Simulation summary

tetragonal LaMn$_{2}$Ge$_{2}$ in #139 by r2SCAN => incompressibility 79 GPa
orthorhombic Mg$_{3}$RhSn(111) surface in #63 by PBEsol => surface energy σ 1.06 J/m2
monoclinic Cu$_{3}$PdO$_{6}$ in #10 by r2SCAN => formation energy per atom -0.56 eV/atom
orthorhombic In$_{12}$V$_{3}$ReO$_{28}$ in #44 by r²SCANh => theoretical bandgap 0.83 eV
rhombohedral Ta$_{2}$W$_{5}$ in #166 by r2SCAN => v$_{F}$ (rms) 8.14 10⁵ m/s, a-axis plasma energy ħω_p 6.35 eV, plasma frequency along the b axis 6.35 eV, plasma energy along the c direction 5.61 eV
orthorhombic Tl$_{5}$Nb$_{2}$S$_{4}$Cl$_{9}$ in #71 by r²SCAN+rVV10 => density 5.37 g/cm^3, E$_{hull}$ (compound itself excluded from the hull) -8 meV per atom, cohesive energy 3.73 eV/atom
arsenopyrite-type RuSbTe in #14 by r²SCAN+rVV10 => density 8.72 g/cm^3, E$_{hull}$ (compound itself excluded from the hull) -35 meV per atom, cohesive energy 4.36 eV/atom [lab value: density 8.87 g/cm³ (arsenopyrite type, 298 K, X-ray density)]
monoclinic Ni$_{3}$Sb$_{2}$Te$_{2}$ in #8 by r2SCAN => density 8.08 g/cm^3, E$_{hull}$ (compound itself excluded from the hull) 59 meV per atom, cohesive energy 3.56 eV/atom, Fermi-level density of states 0.47 per eV per atom
tetragonal YPd$_{2}$Zn$_{9}$ in #141 by r2SCAN => volume per atom 15.5 Å^3/atom
cubic MoSI(511) surface in #216 by r2SCAN (remark: may be polar) => surface energy σ 0.39 J/m2
BaBeSiO4 in Cm by r2SCAN => optical dielectric constant 2.82, lowest zone-centre optical mode frequency 63 1/cm, highest zone-centre vibrational frequency including the LO shift 1062 1/cm
Ti4CN in Imma by r2SCAN => Wulff-averaged surface energy 2.043 J/m2, flatness of the equilibrium crystal shape 1.05, elongation of the Wulff shape 1.03, equilibrium morphology sphericity 0.88, nanoparticle formation energy (size 5 nm) -0.850 eV/atom
Zn2AlO2N in Cmc21 by HSE06 (remark: or more) => HSE06 minimum direct CB1–CB2 splitting near the CBM 3 eV
monoclinic TlLa(CO$_{3}$)$_{2}$ in #15 by r²SCAN+rVV10 => incompressibility 57 GPa
trigonal Co$_{7}$Ni$_{2}$ in #162 by r2SCAN => net magnetization 1.58 Bohr magnetons per atom
C15 CaPt$_{2}$(311) surface by r²SCAN+rVV10 => surface energy σ 1.68 J/m2
orthorhombic Ru$_{5}$Rh$_{3}$ in #25 by r2SCAN => net magnetization 0.00 Bohr magnetons per atom
tetragonal Ga$_{4}$GeSb$_{2}$Se in #82 by r²SCAN+rVV10 => density 5.41 g/cm^3, E$_{hull}$ (compound itself excluded from the hull) 17 meV per atom, cohesive energy 3.32 eV/atom
hexagonal TmCuAl(20-21) surface in #189 by r2SCAN => surface energy σ 1.53 J/m2
orthorhombic Zr$_{4}$PbC$_{2}$ in #63 by r2SCAN => elongation of the Wulff shape 1.04, flatness of the equilibrium crystal shape 1, percentage of total facet area from the dominant form in the equilibrium morphology 47 %, Wulff-averaged surface energy 1.586 J/m2, nanoparticle formation energy (size 5 nm) -0.467 eV/atom, equilibrium morphology sphericity 0.90
orthorhombic NdNiAl$_{4}$ in #63, Va$_{\mathrm{Ni}}^{0}$ by r2SCAN (remark: 4f moments left out) => total magnetic moment difference (cell with one vacancy minus perfect cell) 0.00 μ_B
Hg2BeTe3 in Cmc21, P on Te's site by the study of a defect (r²SCAN+rVV10, against HSE06's band edges) => defect formation energy E$_{f}$ (E$_{F}$ at midgap, most favorable chemical potentials) 0.49 eV, formation energy of the defect on its preferred site (Fermi level at midgap, most favourable chemical potentials) 0.49 eV
CrB-type NdGa by r²SCAN+rVV10 => formation energy per atom -0.70 eV/atom
zircon-type ScVO4 in I41/amd, (100) surface by band alignment (HSE06, as a correction to r²SCAN+rVV10) => lower of the HSE06 electron and hole injection barriers from InP -0.66 eV, hybrid-functional (HSE06) hole barrier ΔE$_{v}$ from InP for the most stable surface 3.40 eV, electron injection barrier from InP at the most stable face (HSE06) -0.66 eV